With rev-vdW-DF2, we obtain for Re substituting for Si in 1T-SiTe2 [P-3m1] (1 in 9) (remark: doubtful: it relaxed to a cell whose proportions differ from the given one's by over 8%) a substitution energy of 0.12 eV.

Calculations on a substitutional P impurity at the Bi site (3-fold site) in Bi₂O₅Te [Aem2] (1 in every 8 substituted) with rVV10 yield a substitution energy of -0.64 eV.